Computed values

PBE predicts that Ga2PSb in P3m1 (+2% biaxial strain in the (0001) plane) has a cell volume per atom of 26.1 Å3/atom.
r2SCAN gives ordered Sn0.5Si0.5O2 in No. 3 an orientationally averaged effective hole mass (harmonic average) of 2.947 m0.
PBEsol gives ordered PbS0.5Se0.25Te0.25 in No. 65 a formation energy from the elements of -0.46 eV atom⁻¹.
optB88-vdW gives CsCl-type MgLa a calculated E_gap of 0.00 eV. Measurements on MgLa (Pm-3m) find a band gap of 0 eV (a metal, no gap).
LDA predicts that WV3SeTe7 in No. 6 (same cell size and shape as WMo3SeTe7) has a density of states within about 0.4 eV of the Fermi energy of 0.761 states/eV per atom.
rigid-ion Morse (force field) gives Sr2TiSnO6 in I4/m (+1.6% uniaxial strain along [100], other dimensions held) (remark: doubtful: this method may have relaxed the cell to another structure than the given one) a strain energy per atom of 2.901 meV/atom and an axial stress under uniaxial loading (tensile positive) of 4.464 GPa.
PBEsol predicts that valentinite (antimony trioxide) (under biaxial strain of +3% in the (001) plane) has an electron effective mass m* of 0.54 m0.
PBE gives YGa2N3 in P-3m1 a bulk modulus B_0 of 176 GPa.
Vashishta (force field) predicts that indium phosphide (under biaxial strain of -1.5% in the (001) plane) has a strain energy per atom of 3.476 meV/atom and an average in-plane normal stress (+ tensile, − compressive) of -1.486 GPa.
PBE+D3(BJ) predicts that AlB3N2P2 in P3m1 (+1.2% biaxial strain in the (0001) plane) (remark: doubtful) has a strain energy per atom of 5.874 meV/atom.
TPSS gives MoN in P63/mmc (-2.4% biaxial strain in the (0001) plane) a density of states within about 0.2 eV of the Fermi energy of 0.344 states/eV per atom.
PBE+D3 predicts that SrCaSn2O6 in Fm-3m (at 7.5 GPa) has an orientationally averaged effective hole mass (harmonic average) of 1.014 m0.
PBEsol predicts that Co3FeSi4 in No. 146 has a cell volume per atom of 10.6 Å3/atom.
LDA predicts that NaLiBr2 in P4/mmm (on the lattice of NaLiCl2) has a min. optical phonon freq. at Γ (imag. as negative) of 61.12 cm⁻¹.
r2SCAN predicts that ordered Hf1.5Zr0.5NbN3 in No. 156 has a cell volume per atom of 11.3 Å3/atom.
PBE gives PbTiN2 in No. 166 (at a pressure of 6 GPa) a lattice parameter a of 3.157 angstrom, a c of 17.77 angstrom, a crystal density of 9.191 g/cm3, a nearest-neighbor distance averaged over all atoms of 2.242 angstrom, a shortest Pb–X distance (X in the first shell) of 2.628 angstrom and a maximum first-shell Pb–neighbour separation r_max of 2.628 angstrom.
PET-OMAD-S (machine-learned potential) gives chalcopyrite copper gallium telluride (remark: without LO-TO splitting) a maximum zone-center phonon frequency (no LO-TO splitting) of 202 cm⁻¹.
rigid-ion Morse (force field) predicts that ordered Mg0.5Zn0.5Si0.5Ge0.5O3 in No. 146 (under biaxial strain of +3% in the (0001) plane) has a strain energy per atom of 24.99 meV/atom and an average in-plane normal stress (+ tensile, − compressive) of 13.45 GPa.
HSE06@PBE predicts that Li2HOCl in No. 62 (+2.4% (001) biaxial strain, out-of-plane dimension fixed) has a calculated E_gap of 6.84 eV.
revPBE gives ordered Hf0.5Ti0.5N in No. 187 (same cell size and shape as HfZrN2) a density of states within about 0.2 eV of the Fermi energy of 0.328 states/eV per atom.
PBEsol predicts that InGa2AlSb4 in Cm (at 6 GPa) has a calculated minimum direct band gap of 0.280 eV.
PET-MAD-S 1.6 (machine-learned potential) gives PbHgS2 in No. 156 (remark: doubtful: it includes the strain energy of another functional's geometry) a formation energy from the elements of -0.33 eV atom⁻¹.
PBE predicts that a freestanding sheet of Mo3Nb2VS12 (biaxially strained in plane by +1.5%) has a nearest-neighbor distance averaged over all atoms of 2.415 angstrom, a height difference Δz between the highest and lowest atoms of 3.105 angstrom, a shortest V–X distance (X in the first shell) of 2.372 angstrom and a maximum first-shell V–neighbour separation r_max of 2.408 angstrom.
PBE gives bismuth titanate in No. 12 (at a pressure of 4 GPa) a maximum first-shell O–neighbour separation r_max of 2.832 angstrom and a change in cell volume of -4.832 %.